Simulation summary

ωB97X-D3(BJ) gives the reactant complex of the gas-phase protolysis Al(CH3CH(CH3)O)(CH3)(NH2) + NH3 → Al(CH3CH(CH3)O)(NH2)2 + CH4 (multiplicity = 1) an Al-C bond length (bond that breaks during the reaction) of 1.96 Å, a Mayer bond index of the Al-C bond that the reaction cleaves of 1.08, a H-N bond length (bond that breaks during the reaction) of 1.01 Å, a Mayer bond index of the H-N bond that the reaction cleaves of 0.96, a separation of the aluminum and nitrogen atoms between which the reaction forms a bond of 2.05 Å and a MBO of the Al–N bond that forms in the reaction of 0.53.

ωB97X-D3(BJ) predicts that the transition state of the gas-phase ligand exchange NiCp(NO) + AlCl3 → NiCl(NO) + AlCpCl2 (reaction step 1 of 2 on the singlet potential energy surface) (remark: spin-contaminated) has a separation of the aluminum and carbon atoms between which the reaction forms a bond of 2.29 Å and a MBO of the Al–C bond that forms in the reaction of 0.45.